Calculated properties

| Crystal | Symmetry | Functional | Energy of formation [eV/atom] |
|---|---|---|---|
| Mn3Fe2SiO8 | #156 | r2SCAN+U | -2.0 |
| H4P2O2 | P1 | r2SCAN+D4 | -0.7 |
| Ca2Bi2Se2S3 | #166 | r2SCAN meta-GGA | -1.3 |
| Li4BeP2 | #115 | LAK | -0.5 |
| CsAu2As | #227 | r2SCAN meta-GGA | -0.4 |
| BaPd2Sn2 | #129 | r2SCAN meta-GGA | -0.7 |
| Ta5S2 | #139 | r2SCAN+rVV10 | -0.6 |
| YInF6 | Imma | DFT (PBE) | -3.3 |